Computed values

| Compound | Case | Theory | Remark | s-projected atomic spin population (PAW sphere) [electrons] | l = 1 projected spin population in the atom's PAW augmentation sphere [electrons] |
|---|---|---|---|---|---|
| low-density a-InGaZnO4 (ρ = 5.53 g/cm³) | O atom (neighbours Ga at 1.83 Å (which has 4 O), Zn at 1.99 Å (4 O), In at 2.06 Å (4 O); 2.72 Å from the defect) at an O vacancy (charge +1; the missing O was bonded to 3 In; nearest metals In at 1.9 Å, In at 2.0 Å, In at 2.6 Å, Ga at 2.9 Å and In at 3.1 Å) | HSE06 on r2SCAN geometries | a learned potential made the glass; this form is never the stable one in HSE06 | 0.006 | 0.078 |